Calculated properties

With a mean-field microkinetic model on rev-vdW-DF2 (worse than guessing on published processes), we obtain for thermal (plasma-free) ALD of Co on Co(0001), CoCl$_{2}$ + Si$_{2}$H$_{6}$ chemistry (doses: 10 Pa for 2 s then 100 Pa for 10 s, with 5 s purges) (remark: this model missed its lab check; growth may be false or begin too cold, as the functionals may put it too far downhill; some by-products' volatility is assumed; unlimited, CVD-like growth from an endless supply of gas) a net Co atom uptake per ALD cycle at 400 °C of 29 atoms/nm². Calculations on thermal ALD of CoSi2 on Co/Si-terminated CoSi2(110) from CoH(PF3)4, then Si2Cl6, then H2 (doses: 10 Pa for 2 s then 100 Pa for 10 s then 100 Pa for 10 s, with 5 s purges) with a mean-field microkinetic model on rev-vdW-DF2 (worse than guessing on published processes) (remark: this model missed its lab check; growth from the precursor alone may be false; some by-products' volatility is assumed; no growth of CoSi2; that may be false, as this functional puts deposition too far uphill) yield a net Co atom uptake per ALD cycle at 100 °C of 0.00 atoms/nm², a net Si atom uptake per ALD cycle at 100 °C of -0.0066 atoms/nm², a net Co atom uptake per ALD cycle at 200 °C of 0.00 atoms/nm² and a net Si atom uptake per ALD cycle at 200 °C of 0.00 atoms/nm².